CCSD(T)//ωB97X-D3(BJ) gives RuOF3 → RuF3 + O (gas phase) (remark: not checked against measurements; some of this molecule's thresholds have a large triples correction) a BDE(0 K) of 4.04 eV.

r2SCAN-D4//ωB97X-D3(BJ) predicts that the gas-phase dissociation Mo(NtBu)2(NMe2) → Mo(NtBu)(NMe2) + NtBu (remark: not checked against measurements) has a BDE(0 K) of 4.74 eV.

ωB97M-V//ωB97X-D3(BJ) gives the gas-phase dissociation YH(NHMe)2 → Y(NHMe)2 + H (remark: not checked against measurements) a BDE(0 K) of 3.14 eV.

r2SCAN-D4//ωB97X-D3(BJ) predicts that the gas-phase dissociation CF3CHO → CF3 + HCO (parent molecule: trifluoroacetaldehyde) (remark: not checked against measurements) has a BDE(0 K) of 3.23 eV.

ωB97M-V//ωB97X-D3(BJ) gives the gas-phase dissociation ScH3 → ScH2 + H (remark: not checked against measurements) a BDE(0 K) of 2.99 eV.

r2SCAN-D4//ωB97X-D3(BJ) gives TeOBr → TeBr + O (gas phase) (remark: not checked against measurements) a BDE(0 K) of 3.79 eV.

B2GP-PLYP-D3(BJ)//ωB97X-D3(BJ) gives VO(OH)2(g) dissociating to VO(OH)(g) and OH(g) (remark: not checked against measurements) a BDE(0 K) of 4.88 eV.

CCSD(T)//ωB97X-D3(BJ) predicts that the gas-phase dissociation AlPhCl → AlCl + Ph (remark: not checked against measurements) has a BDE(0 K) of 1.90 eV.

r2SCAN-D4//ωB97X-D3(BJ) gives the gas-phase dissociation LaCl2(SMe) → LaCl(SMe) + Cl (remark: not checked against measurements) a BDE(0 K) of 5.31 eV.

PBE0-D3(BJ)//ωB97X-D3(BJ) predicts that the gas-phase dissociation SnCl2(py) → SnCl2 + pyridine (py: pyridine) (remark: not checked against measurements) has a BDE(0 K) of 1.01 eV.

PBE0-D3(BJ)//ωB97X-D3(BJ) predicts that the gas-phase dissociation Mo(CO)3(PMe3) → Mo(CO)3 + PMe3 (remark: not checked against measurements) has a BDE(0 K) of 1.86 eV.

PBE0-D3(BJ)//ωB97X-D3(BJ) predicts that the gas-phase dissociation Co(MeCp)(CO)2 → Co(MeCp)(CO) + CO (remark: not checked against measurements; the double hybrid and the other functionals disagree) has a BDE(0 K) of 1.40 eV.

PBE0-D3(BJ)//ωB97X-D3(BJ) predicts that the gas-phase dissociation TaF5(SMe2) → TaF5 + Me2S (remark: not checked against measurements) has a BDE(0 K) of 0.97 eV.

PBE0-D3(BJ)//ωB97X-D3(BJ) predicts that the gas-phase dissociation Me2O → OCH3 + CH3 (parent molecule: dimethyl ether) (remark: not checked against measurements) has a BDE(0 K) of 3.36 eV.

r2SCAN-D4//ωB97X-D3(BJ) gives the gas-phase dissociation HfH2F2 → HfH2F + F (remark: not checked against measurements; a structure keeps a stray imaginary mode) a BDE(0 K) of 7.24 eV.

r2SCAN-D4//ωB97X-D3(BJ) gives the gas-phase dissociation Mn(EtCp)2 → Mn(EtCp) + EtCp (remark: not checked against measurements; a ground state's spin is unsure) a BDE(0 K) of 2.97 eV.